Task: estimate the transition-state theory on HSE06-D3(BJ)//r²SCAN+rVV10 result for tetrakis(ethylmethylamido)hafnium adsorbed on a full inhibitor layer of butanal (bound by butanal → C4H8O*; 0.9 per nm²) on amorphous Si3N4 with 4.3 NH2 and 4.3 NH per nm² (1.16 nm² cell, gas at 10 Pa) (remark: not checked against measurements; crowded by its periodic images; one patch of a glass that a learned potential made; the slab has a lower form; with estimated vibrations).
Answer: common logarithm of the fraction of sites occupied by the intact molecule at equilibrium at 250 °C, disregarding reactions -3.8

Task: estimate the transition-state theory on rev-vdW-DF2//r²SCAN+rVV10 result for MoOCl4 adsorbed on clean C54-TiSi₂(001) (surface cell area 1.57 nm², p = 10 Pa) (remark: not checked against measurements; a lower, reacted state exists; the slab has a lower form).
Answer: common logarithm of the fraction of sites occupied by the intact molecule at equilibrium at 250 °C, disregarding reactions 0.0

Q: What does transition-state theory on optB88-vdW//r²SCAN+rVV10 give for H2 adsorbed on OH-terminated a-HfO₂ (6.7 groups/nm²) with MoCl₅ dissociatively chemisorbed as MoCl₄* + Cl* (surface cell area 1.19 nm², p = 10 Pa) (remark: not checked against measurements; one patch of a glass that a learned potential made)?
A: The common logarithm of the fraction of sites occupied by the intact molecule at equilibrium at 250 °C, disregarding reactions is -8.3.

Task: estimate the transition-state theory on r²SCAN+rVV10 result for dichlorobis(cyclopentadienyl)hafnium adsorbed on a full inhibitor layer of acetic acid (bound by AcOH + OH* → C2H3O2* + H2O; 3.4 per nm²), less one molecule per cell, on amorphous SiO₂ with 4.1 OH/nm² (surface cell area 1.45 nm², p = 10 Pa) (remark: not checked against measurements; one patch of a glass that a learned potential made; the slab has a lower form; with estimated vibrations).
Answer: common logarithm of the fraction of sites occupied by the intact molecule at equilibrium at 250 °C, disregarding reactions -5.5

Q: What does transition-state theory on r²SCAN+rVV10 give for tetrakis(dimethylamido)hafnium adsorbed on a full inhibitor layer of HCOOH (bound by HCOOH → CHO2* + ½ H2; 7.6 per nm²), less one molecule per cell, on Ru(0001) (clean surface) (surface cell area 1.57 nm², p = 10 Pa) (remark: not checked against measurements; with estimated vibrations)?
A: The common logarithm of the fraction of sites occupied by the intact molecule at equilibrium at 250 °C, disregarding reactions is -6.9.

Task: estimate the transition-state theory on optB88-vdW//r²SCAN+rVV10 result for MoO2Cl2 adsorbed on a full inhibitor layer of hexanethiol (bound by HexSH → C6H13* + S* + ½ H2; 2.6 per nm²) on Mo(110) (clean surface) (surface cell area 1.54 nm², p = 10 Pa) (remark: not checked against measurements; the inhibitors move aside, over an unknown barrier; with estimated vibrations).
Answer: common logarithm of the fraction of sites occupied by the intact molecule at equilibrium at 400 °C, disregarding reactions 0.0

Q: What does transition-state theory on ωB97M-V//r²SCAN+rVV10 give for HfCl4 adsorbed on a full inhibitor layer of butylphosphonic acid (bound by BuPO3H2 + OH* → PC4H10O3* + H2O; 5.4 per nm²), less one molecule per cell, on amorphous Al₂O₃ with 7.2 OH/nm² (surface cell area 1.11 nm², p = 10 Pa) (remark: not checked against measurements; it binds more strongly between the inhibitors; one patch of a glass that a learned potential made; rates may be too high at low temperature; the reference layer relaxed to a lower form; the slab has a lower form; with estimated vibrations)?
A: The common logarithm of the fraction of sites occupied by the intact molecule at equilibrium at 250 °C, disregarding reactions is -4.0.

Task: estimate the transition-state theory on rev-vdW-DF2//r²SCAN+rVV10 result for Mo(C6H6)2 adsorbed on a full inhibitor layer of aniline (bound by aniline → C6H6N* + ½ H2; 2.0 per nm²) on W(110) (clean surface) (surface cell area 1.48 nm², p = 10 Pa) (remark: not checked against measurements; a structure isn't fully relaxed; with estimated vibrations).
Answer: common logarithm of the fraction of sites occupied by the intact molecule at equilibrium at 250 °C, disregarding reactions -5.8

Task: estimate the transition-state theory on optB88-vdW//r²SCAN+rVV10 result for MoCl5 adsorbed on a full inhibitor layer of bis(dimethylamino)dimethylsilane (bound by SiMe2(NMe2)2 → SiC4H12N* + C2H6N*; 1.1 per nm²) on bare TiN(100) (1.78 nm² cell, gas at 10 Pa) (remark: not checked against measurements; with estimated vibrations).
Answer: common logarithm of the fraction of sites occupied by the intact molecule at equilibrium at 400 °C, disregarding reactions 0.0